compound, symmetry, system, theory, remark, result, observed
RuNi, -, "(110) film, around 9 Å thick, {100} surface in the parent cubic setting", DFT-PBE, -, a-axis lattice constant 3.669 angstrom; unit-cell parameter b 3.680 angstrom; mean nearest-neighbor separation 2.529 angstrom; thickness t measured between outermost atomic centres 7.199 angstrom, -
MgZrInC, "P6̄m2, hexagonal", "point defect O_{C}, 1 in every 8 substituted", DFT-r2SCAN, -, DOS within ~0.4 eV of E_F 0.266 states/eV per atom, -
Tl₄CdOCl₄, "I4/mmm, tetragonal", "point defect Hᵢ⁰, 30-atom cell, chemical potentials of the pure elements", SevenNet-0 (machine-learned potential), doubtful: it includes the strain energy of another functional's geometry, formation energy -0.47 eV, -
Mg3Au, P63/mmc, "(0001) surface, 17.0 Å film", revPBE+D3(BJ), -, DOS within ~0.2 eV of E_F 0.332 states/eV per atom, -
Ru₅CuAl₆, "Cmmm, orthorhombic", "point defect Va_{Al}⁰ (next to 6 Al and 8 Ru), 24-atom cell, chemical potentials of the pure elements", WC, doubtful: it includes the strain energy of another functional's geometry, formation energy 4.63 eV, -
zinc blende ZnSe(110), "F4̄3m, cubic", 15.9 Å thin film, HSE06@PBE, -, calculated E_g^dir 2.644 eV, "bulk ZnSe (sphalerite, F-43m): band gap 2.58 eV (at Γ)"
BaNi₂PAs(100), "I4mm, tetragonal", 4.0 Å thin film, DFT-PBEsol, -, DOS within ~0.2 eV of E_F 0.479 states/eV per atom, -
wurtzite InSb, P63mc, "(11-20) surface, 7.0 Å film", DFT-HSE06, -, ionization energy 5.28 eV, InSb (F-43m): ionisation energy 4.8 eV (photoemission threshold)